DFT results

formula; symmetry; case; theory; remark; result
tetragonal KRh2P2(101) surface; I4/mmm; P termination above Rh; r2SCAN; -; tensile surface stress averaged over directions 0.3 N/m
hexagonal La2O3; P-3m1; vacancy of O next to a vacancy of O; HSE06; v_O–v_O(+4) may not be converged; "transition level above valence band (+4/+3) 3.16 eV; transition level below conduction band (+4/+3) 2.15 eV"
monoclinic V3O5F3(010) surface; Cc; F termination above F and 2 O; r2SCAN+U; -; moment within spheres of topmost atoms (V) 0.08 μB
tetragonal YCuOSe; P4/nmm; H_{i}, in the growth that favours it most; r2SCAN with HSE06 band edges; -; formation energy with Fermi level in mid gap 2.14 eV
SrGaTaO5; C2/c; Ta on Ga's site; r2SCAN with HSE06 band edges; further charges may be stable; emission width at 300 K (hole capture at charge +1) 0.78 eV
α-Al2O3; -; F_{O}-O_{i} pair; r2SCAN; "F_O–O_i(0) has rearranged away from the named sites; F_O–O_i(-1) has rearranged away from the named sites"; metastable transition level above valence band (0/-1) 1.34 eV
orthorhombic TmAgSe2; P212121; Br_{Se}, site 4a at 0.23 0.58 0.73; r2SCAN with HSE06 band edges; 4f levels left out; "transition level above valence band (+1/0) 2.01 eV; transition level below conduction band (+1/0) 0.04 eV"
FeSi4As4; P1; interstitial H, in the growth that favours it most; r2SCAN with HSE06 band edges; -; formation energy with Fermi level in mid gap 0.95 eV
B-Ta2O5; -; C_{i}; HSE06; -; "transition level above valence band (+4/+2) 3.21 eV; transition level below conduction band (+4/+2) 1.49 eV; transition level above valence band (+2/0) 3.45 eV; transition level below conduction band (+2/0) 1.25 eV; transition level above valence band (0/-1) 3.93 eV; transition level below conduction band (0/-1) 0.78 eV"
DyCuGe; P63mc; (10-10) surface, ending in CuGe over 2 Dy; r2SCAN; -; surface energy 1.8 J/m2
wurtzite GaN; -; Ti_{Ga}; HSE06; further charges may be stable; "transition level above valence band (+1/0) 2.99 eV; transition level below conduction band (+1/0) 0.21 eV"
monoclinic YSc2In3Se6(10-1) surface; C2/m; 2 Se termination above Se, from the bulk band edges; HSE06; -; electron affinity 2.9 eV